Simulation summary

(Al_Ga + F) near the a-SiO$_{2}$/a-InGaZnO$_{4}$ interface (model 2), at a depth of 2.3 Å in amorphous InGaZnO$_{4}$ from interface 1 by HSE06 (remark: one site in one model; includes a wider rearrangement of the stack; not checked against measurements) => binding energy (positive if bound) relative to interstitial F 7.0 Å into the amorphous InGaZnO$_{4}$, Fermi level at the VBM of amorphous InGaZnO$_{4}$ 3.86 eV